First-principles data

AM05 run on La2CuZnSi2 in P-6m2, neutral Si on the Cu site (SiCu), 24-atom cell finished: density of states within about 0.4 eV of the Fermi level = 0.580 states/eV per atom
BLYP run on Ba2LaO3, (001) film, about 12 Å thick (on the ordered crystal's own axes) finished: density of states within about 0.2 eV of the Fermi level = 0.313 states/eV per atom